{"formula": "YB", "sg": "No. 166", "xc": "OFR2", "near-Fermi-level density of states (DOS, window half-width ≈ 0.2 eV) [states/eV per atom]": 0.799, "Fermi-surface average of vF [10⁵ m/s]": 3.123}